| formula | system | method | remark | activation free energy at 25 °C (largest rise from the reactants or any earlier minimum) [kJ mol⁻¹] | log10 of the reaction rate per bond in 1/s from the Eyring equation at 25 °C with 1 M etchant |
|---|---|---|---|---|---|
| HF-induced Si–C bond scission in Si(CH3)2(OH)–CH3 (low-k OSG cluster model) in water | 1 M etchant, +3 explicit H2O, dissociative route | r2SCAN-D4/SMD//B3LYP-D4 | this method missed its lab check | 143.1 | -12.3 |